Computed values

Compound & Symmetry & Case & Method & Remark & Nearest-neighbor Si-N distance (charge state 0) [angstrom] \\
\hline
Al7BN8 & Cm & interstitial Si, an ordered alloy & r2SCAN & this charge state isn't settled & 1.77 \\